At the r2SCAN-D4/SMD//B3LYP-D4 level, the cleavage of the Si–N bond by HF in water for the Si(CH3)3-NHSiH3 cluster model of SiCN (associative attack at 1 molar etchant, with 3 more water molecules included explicitly) (remark: this method missed its lab check) shows a ΔG_RC relative to isolated reactants (T = 25 °C) of 18.0 kJ mol⁻¹, a G_rel of the 1st TS (forming Si–F bond, 25 °C, zero at separated reactants) of 45.4 kJ mol⁻¹, a G(adduct intermediate) − G(separated reactants) at 25 °C of 9.1 kJ mol⁻¹, a Gibbs energy at 25 °C of the second transition state, where the silicon–nitrogen bond breaks, referenced to infinitely separated reactants of 10.2 kJ mol⁻¹ and a Gibbs free energy of the product complex relative to the separated reactants at 25 °C of -27.2 kJ mol⁻¹.

According to PBE0-D3(BJ)/SMD//B3LYP-D4, the silicon nitride wet-etch step in which aqueous HF with HCl breaks the Si-N bond of the model cluster Si(OH)3-NHSiH3 (with 3 extra water molecules treated explicitly, 1 mol L⁻¹ preassembled etchant, via an associative pathway) (remark: this method missed its lab check) has a ΔG_RC relative to isolated reactants (T = 25 °C) of -0.7 kJ mol⁻¹, a Gibbs free energy difference ΔG at 25 °C of transition state 1 (Si-F formation accompanied by H transfer) with respect to the sum of the isolated reactants of 26.4 kJ mol⁻¹, a G(adduct intermediate) − G(separated reactants) at 25 °C of -19.5 kJ mol⁻¹, a Gibbs energy at 25 °C of the second transition state, where the silicon–nitrogen bond breaks, referenced to infinitely separated reactants of -4.3 kJ mol⁻¹ and a Gibbs free energy of the product complex relative to the separated reactants at 25 °C of -77.1 kJ mol⁻¹.

At the LC-ωPBE-D3(BJ)/SMD//B3LYP-D4 level, the aqueous cleavage of the Si-C bond of Si(OH)3-CH2Cl (a cluster model of a low-k film, as made or after a plasma) by F⁻ (3 further explicit waters, etchant at 1 mol/L, associative path) (remark: this method missed its lab check) shows a ΔG_RC relative to isolated reactants (T = 25 °C) of 13.6 kJ mol⁻¹, a G_rel of the 1st TS (forming Si–F bond, 25 °C, zero at separated reactants) of 51.6 kJ mol⁻¹, a G(adduct intermediate) − G(separated reactants) at 25 °C of 43.1 kJ mol⁻¹, a ΔG‡(TS2) with respect to the separated reactants for Si–C scission with H transfer at 25 °C of 146.5 kJ mol⁻¹ and a Gibbs free energy of the product complex relative to the separated reactants at 25 °C of -60.7 kJ mol⁻¹.

According to ωB97M-V/C-PCM//B3LYP-D4, the splitting of the silicon model compound Si(SiH3)3-SiH3 at the Si-Si bond by the F⁻ anion in water (direct mechanism with no adduct intermediate, 3 additional explicit waters, etchant concentration 1 mol/L) (remark: this method missed its lab check) has a ΔG_RC relative to isolated reactants (T = 25 °C) of 42.3 kJ mol⁻¹, a TS1 Gibbs energy minus the sum of the isolated reactant Gibbs energies (Si-F formation, Si-Si scission, T = 25 °C) of 126.9 kJ mol⁻¹, a Gibbs energy with respect to the infinitely separated reactants of the intermediate with the bond cleaved and a new group attached to the centre at 25 °C of 113.6 kJ mol⁻¹, a ΔG_TS2 (Si-O bond forming + H transfer, T = 25 °C, relative to the free reactants) of 119.4 kJ mol⁻¹ and a Gibbs free energy of the product complex relative to the separated reactants at 25 °C of -0.9 kJ mol⁻¹.